r²SCAN run on Na2CrMoS4 (R-3m) finished: crystallographic density Dx = 3.58 g cm⁻³, cohesive energy Ec = 3.99 eV per atom
r²SCAN run on RbK3Ni4O8 (Cmm2) finished: crystallographic density Dx = 4.13 g cm⁻³, formation energy with respect to competing phases = 153 meV atom⁻¹, cohesive energy Ec = 3.98 eV per atom
GGA-PBE run on B1 Gd3 O3 S3 (P-1) finished: crystallographic density Dx = 6.07 g cm⁻³, formation energy with respect to competing phases = 8 meV atom⁻¹, cohesive energy Ec = 6.16 eV per atom
r²SCAN run on B6 C3 Ce2 Sc1 (P6/mmm) finished: crystallographic density Dx = 5.35 g cm⁻³, formation energy with respect to competing phases = -17 meV atom⁻¹, cohesive energy Ec = 6.65 eV per atom, total DOS at the Fermi energy = 0.42 per eV per atom